WMo (space group P-1) / r2SCAN / mean Bader charge on tungsten atoms -0.09 e / mean Bader charge on molybdenum atoms 0.09 e
AuSnSe (space group Pnma) / r²SCAN+rVV10 / DOS(E$_{F}$) (with SOC) 0.30 per eV per atom
Na2Cu4S3 (space group C2/m) / r2SCAN / dE_g/dP 14.2 meV/GPa / computed volume deformation potential of the band gap a$_{V}$ -0.77 eV / computed hydrostatic deformation potential of the lowest direct gap (dE/d ln V) -0.77 eV / incompressibility K 54.4 GPa
Ca2Ir2Ga3 (space group C2/m) / r2SCAN / spectral width of the hyperbolic regime 0.00 eV / interband ε$_{2}$ averaged over 800–2500 nm 32
MgAg$_{6}$Zn intermetallic (space group #187) / r2SCAN / density of electronic states at ε$_{F}$ 0.23 per eV per atom
Sr2LaPaBi4 (space group P2/m) / r²SCAN+rVV10 shifted to the HSE06 gap / computed E$_{onset}$ − E$_{g}$ 0.11 eV / direct optical absorption onset E$_{onset}$ at 10 μm⁻¹ 1.05 eV / linear absorption coefficient (direct transitions, 589 nm) 42 per μm / limiting efficiency of a 0.5-micrometre-thick solar cell based on the direct absorption spectrum 11.8 %
TaNb$_{4}$Mo$_{3}$ intermetallic (space group #123) / r2SCAN / first-neighbor distance r(Nb–Mo) 2.76 Å / first-neighbor distance r(Ta–Nb) 2.87 Å
SrSc$_{4}$Ni$_{5}$ intermetallic (space group #123) / r2SCAN / real relative permittivity (n² − k²) at 633 nm -2.1 / imaginary permittivity ε″ at 633 nm 8.2
BaMg$_{2}$Sn$_{2}$ intermetallic (space group #129) / r2SCAN / mean Bader charge on barium atoms 1.23 e / mean Bader charge on magnesium atoms 1.44 e / mean Bader charge on tin atoms -2.06 e
LaMg$_{2}$AuGe (lanthanum magnesium gold germanide) (space group #107) / r2SCAN / K$_{0}$ 71 GPa
AgBS$_{2}$ (space group #4) / HSE06 / computed direct band gap 2.69 eV / bandgap calculated with spin–orbit coupling (SOC) 2.57 eV
Mg$_{2}$MoRh$_{3}$ intermetallic (space group #123) / r2SCAN / V$_{zz}$(Mg) -0.04 ×10²¹ V/m² / EFG asymmetry parameter η at the Mg site 0.00 / modulus of the magnesium nuclear quadrupole coupling e²Qq/h 0.203 MHz / highest nuclear quadrupole resonance frequency of magnesium 0.061 MHz / V$_{zz}$(Mo) 2.00 ×10²¹ V/m² / EFG asymmetry parameter η at the Mo site 0.00
YbNi4P2 (space group P42/mnm) / r2SCAN / spectral width of the hyperbolic regime 0.00 eV / interband ε$_{2}$ averaged over 800–2500 nm 42
Au$_{10}$In$_{3}$ intermetallic (space group #176) / r2SCAN / mean Au Bader volume 19.2 Å³ / mean In Bader volume 15.2 Å³
Na$_{2}$HgIn$_{2}$I$_{6}$ (sodium mercury indium iodide) (space group #2) / r²SCAN+rVV10 / 5d orbital population per Hg atom (occupied states) 9.9 / Hg 5d-band center vs. VBM (occupied states) -6.23 eV / 5s orbital population per In atom (occupied states) 1.4 / In 5s-band center vs. VBM (occupied states) -4.55 eV / 5p orbital population per In atom (occupied states) 1.7 / 5p orbital population per I atom (occupied states) 5.4
Sn$_{5}$Se$_{4}$ (tin selenide) (space group #14) / r²SCAN+rVV10 / first-neighbor distance r(Sn–Se) 2.65 Å